DFT results

- Na3Tl3CoBr8 (R-3m): r²SCAN+U+rVV10 nearest neighbours (Co–Br) 2.65 Å, nearest neighbours (Na–Br) 2.92 Å, nearest neighbours (Tl–Br) 3.27 Å